DFT results

- tetragonal Cs2MgPbP2 (space group P-4m2, tetragonal), at the lattice parameters of Cs2MgCdP2: PBEsol theoretical VBM–CBM gap 0.00 eV
- hexagonal NaBeAs (space group P6_3/mmc, hexagonal), biaxially strained by -1% in the (10-10) plane: HSE06 theoretical VBM–CBM gap 1.92 eV